Computed values

DFT (r2SCAN) predicts that near-interfacial V_O in model 2 of an amorphous SiO2/InGaZnO4 bilayer, both layers amorphous (6.4 Å into the a-InGaZnO4 from interface 2) (remark: one site in one model; shallow levels aren't counted; includes a wider rearrangement of the stack; a lower structure may be missing) has a stable charge across the gap of amorphous InGaZnO4 of 2 e.